DFT results

Q: What does r2SCAN meta-GGA give for C15 ScFe₂?
A: The density is 5.98 g/cm³, the decomposition energy ΔEd (compound minus competing phases) is -75 meV/atom, the cohesion energy is 4.61 eV per atom and the DOS at the Fermi level is 0.64 per eV per atom.